compound & space group & theory & surface energy per unit area [J m⁻²] \\
\hline
Sc$_4$S$_3$ (211) surface & I$\bar{4}$3d & DFT (r2SCAN) & 1.13 \\